Computed values

formula & space group & system & method & result \\
\hline
orthorhombic CaAuBi & Cmc21 & Mg at the Au position, 1 of 8 replaced & DFT-PBEsol & substitutional energy 0.78 eV \\
NiAs-type MgTe & P63/mmc & Ti at the Mg position, 1 of 36 replaced & DFT (r2SCAN) & a-axis lattice constant 4.210 Å; unit-cell edge length c 6.849 Å; avg. dopant–NN distance (6 neighbors) 2.949 Å; relative change in volume per atom -0.201 % \\
orthorhombic WMoGe2Si2(010) & Amm2 & 6.9 Å thick film & DFT (r2SCAN) & E_vac − EF 4.34 eV \\
Hf7TiIr4 & Cm & close pair & hybrid DFT (HSE06) & density of states N(E) averaged over approximately EF ± 0.4 eV 0.272 states/eV per atom \\